Computed values

At the r²SCAN level, Heusler TaRu2Al shows a bulk modulus B of 261 GPa.
At the GGA-PBEsol level, tetragonal ZrGeO4 (zirconium germanate) (space group I4_1/a, tetragonal) shows a bulk modulus B of 224 GPa. As measured, it has a bulk modulus of 238 GPa.